Simulation summary

We ran HSE on CuAl (P6/mmm) and found that its lowest optical phonon at the zone centre (negative if imaginary) is 64.87 cm⁻¹.
We ran HSE06+D3(BJ) on Ga₄TeSeS₂ (R3m) and found that its lowest optical phonon at the zone centre (negative if imaginary) is 22.90 cm⁻¹.
When In4NAs2Sb (I-4) is calculated with r²SCAN, the lowest optical phonon at the zone centre (negative if imaginary) is 52.84 cm⁻¹.
When Rh4NiAu (P4/mmm) is calculated with DFT-LDA, the lowest optical phonon at the zone centre (negative if imaginary) is 84.59 cm⁻¹.
When CuSc₃P₂Te₂ (P4̄m2) is calculated with PET-OMat-S+D3(BJ) (machine-learned potential) (remark: doubtful: it relaxed to a cell whose proportions differ from the given one's by over 8%), the lowest optical phonon at the zone centre (negative if imaginary) is -61.30 cm⁻¹.
We ran HSE06+D3(BJ) on 4Hb-TaS₂ (biaxially strained by +1% in the (0001) plane) and found that its lowest optical phonon at the zone centre (negative if imaginary) is 25.80 cm⁻¹.
When beta-BiAsO₄ (biaxially strained by -0.5% in the (110) plane) is calculated with r²SCAN, the lowest optical phonon at the zone centre (negative if imaginary) is 77.59 cm⁻¹, the mean electronic relative permittivity is 4.971 and the long-wavelength refractive index (mean over directions) is 2.230. When unstrained BiAsO4 (tetrarooseveltite, scheelite type, I41/a) is measured, the refractive index is 2.2 (at 589 nm, mean index).
When CsNaH₂ (R3m) is calculated with GGA-PBEsol, the lowest optical phonon at the zone centre (negative if imaginary) is 46.69 cm⁻¹, the mean electronic relative permittivity is 3.606, the long-wavelength refractive index (mean over directions) is 1.899 and the birefringence (extraordinary less ordinary index) is 0.067.
When ZrAl2Si (I4/mmm) is calculated with SevenNet-l3i5 (machine-learned potential), the lowest optical phonon at the zone centre (negative if imaginary) is -94.06 cm⁻¹.
When CaCu₂SiS₄ (I4̄2m) (+1.6% strain along [100], no Poisson relaxation) is calculated with SevenNet-l3i5 (machine-learned potential), the lowest optical phonon at the zone centre (negative if imaginary) is 52.10 cm⁻¹.
When Zn₅SSe₃Te (R3m) is calculated with r²SCAN, the lowest optical phonon at the zone centre (negative if imaginary) is 35.19 cm⁻¹, the mean lattice thermal conductivity at 300 K is 10.35 W/(m K), the lattice thermal conductivity across the c axis at 300 K is 11.53 W/(m K) and the mean lattice thermal conductivity at 300 K with a single isotope of each element is 10.79 W/(m K).
When NiAs-type TiS (biaxially strained by -1.6% in the (101̄0) plane) is calculated with HISS, the lowest optical phonon at the zone centre (negative if imaginary) is 269.8 cm⁻¹.
We ran PET-MAD-S 1.6+D3(BJ) (machine-learned potential) on Na₃Sc₂AlSb₃H₃ (R3) and found that its lowest optical phonon at the zone centre (negative if imaginary) is 27.40 cm⁻¹.
We ran GGA-PBEsol on In₇N₂P₄As (R3m) and found that its lowest optical phonon at the zone centre (negative if imaginary) is 27.52 cm⁻¹.
We ran GGA-PBEsol on InAl₄AsSb₄ (R3m) (under uniaxial strain of -1.5% in the [112̄0] direction) and found that its lowest optical phonon at the zone centre (negative if imaginary) is 28.91 cm⁻¹.
When NaGaAs (C2/m) (biaxially strained by -2% in the (001) plane) is calculated with BEEF-vdW (remark: doubtful: the pseudopotential, basis or grid may have caused an error), the lowest optical phonon at the zone centre (negative if imaginary) is -44.44 cm⁻¹.
When Ag2CuGaF6 (C2/m) is calculated with r²SCAN, the lowest optical phonon at the zone centre (negative if imaginary) is 24.55 cm⁻¹, the mean electronic relative permittivity is 3.486 and the long-wavelength refractive index (mean over directions) is 1.867.
When LiIrTe₂ (P3̄m1) ([112̄0], [11̄00] shear strain component = +6.75%) is calculated with GGA-PBEsol, the lowest optical phonon at the zone centre (negative if imaginary) is 139.7 cm⁻¹.
We ran SG4 on MoRu₃Ge₂ (P4/mmm) and found that its lowest optical phonon at the zone centre (negative if imaginary) is 102.2 cm⁻¹.
We ran r²SCAN on In₂Al₂NP₃ (Amm2) (using the In₂Al₂NAs₃ cell parameters) and found that its lowest optical phonon at the zone centre (negative if imaginary) is 53.75 cm⁻¹.
When ScInN2 (R3m) (+0.75% uniaxial strain along [0001]) is calculated with GGA-PBEsol, the lowest optical phonon at the zone centre (negative if imaginary) is 105.3 cm⁻¹.
We ran PET-OMat-S (machine-learned potential) on MnAgZnIn (P4mm) (-2.25% strain along [110], no Poisson relaxation) (remark: doubtful: it relaxed to a cell whose proportions differ from the given one's by over 8%) and found that its lowest optical phonon at the zone centre (negative if imaginary) is 67.22 cm⁻¹.
When RbY2TlS4 (P-6m2) is calculated with DFT-LDA, the lowest optical phonon at the zone centre (negative if imaginary) is 45.31 cm⁻¹.
When Na₂AsPS₄ (P1) is calculated with r²SCAN+D3(BJ), the lowest optical phonon at the zone centre (negative if imaginary) is 64.32 cm⁻¹, the mean electronic relative permittivity is 5.151 and the long-wavelength refractive index (mean over directions) is 2.269.